Sc2VN3 (space group C2/m) (double counting: fixed, bands: pbesol, kelvin: 600) was studied in PBEsol+DMFT at 600 K with a fixed double counting, paramagnetic, where its DMFT-calculated electronic gap of the paramagnet equals 0.0 eV, its ratio of the DMFT effective mass to the band mass equals 1.95, its electronic specific heat coefficient γ per formula unit from dynamical mean-field theory equals 14.2 mJ/(mol K²), its largest PM-state long-lived site magnetic moment along one axis calculated with DMFT equals 0.82 μB and its largest instantaneous local magnetic moment along one axis from DMFT equals 1.89 μB.
Mo2CrAl3Ge3 (space group Fdd2) was studied in r2SCAN meta-GGA, where its compression modulus equals 149 GPa.
Within HSE06 hybrid DFT, Sr3InRuO6 (space group R-3c) is found to have a theoretical band gap of 1.8 eV.
Within r2SCAN meta-GGA, BaGe2NbN5 (space group R3m) is found to have a V/N of 13 A^3/atom.
LiCd2InTe4 (space group I-4) was studied in AMSET (on r2SCAN's bands), where its electron mobility in the cell equals 277.6 cm2/V·s and its hole drift mobility in the PV cell equals 35.6 cm2/V·s.
BaSrZr2O6 (space group Imm2) was studied in r2SCAN meta-GGA, where its theoretical band gap equals 4.0 eV.
Within r2SCAN+U, PtAu2CrO6 (space group P2/m) is found to have a V/N of 12 A^3/atom.
Within r2SCAN meta-GGA, BaFeTe3 (space group P1) is found to have a mass density of 5.45 g/cm³, an energy relative to competing phases of 49 meV atom⁻¹, an energy of cohesion of 3.57 eV atom⁻¹ and a DOS(EF) of 0.21 per eV per atom.